Formula; System; Method; Remark; Length of the shortest adsorbate-to-surface Ti-Ru bond [Å]; Length of the shortest adsorbate-to-surface Br-Ru bond [Å]; Largest change in d(Br–Ti) from the free to the adsorbed molecule [Å]
TiBr4 adsorbed on the clean Ru(0001) surface; molecular adsorption, coverage 0.99 nm⁻²; r²SCAN+rVV10; partly dissociated, with a bond stretched by over 18%; 2.38; 2.62; 0.550